compound; space group; functional; result
orthorhombic CH₁₀AlFN₂O₆P₂; Cmcm; r²SCAN+rVV10; mean Bader charge on fluorine atoms -0.91 e
orthorhombic Cl2 I2 Pd1 Rb2; Pmm2; r²SCAN+rVV10; "mean Bader charge on rubidium atoms 0.85 e; mean Bader charge on palladium atoms 0.37 e; mean Bader charge on iodine atoms -0.38 e; mean Bader charge on chlorine atoms -0.65 e"
triclinic C₄H₁₄CaN₂O₇; P1̄; r²SCAN+rVV10; "mean Bader charge on calcium atoms 1.65 e; mean Bader charge on carbon atoms 1.04 e; mean Bader charge on oxygen atoms -1.30 e; mean Bader charge on nitrogen atoms -1.15 e; mean Bader charge on hydrogen atoms 0.40 e"
triclinic C₁₂H₁₇MnN₃; P1̄; r²SCAN+rVV10; "mean Bader charge on nitrogen atoms -1.32 e; mean Bader charge on hydrogen atoms 0.02 e; mean Bader charge on manganese atoms 1.36 e; mean Bader charge on carbon atoms 0.19 e"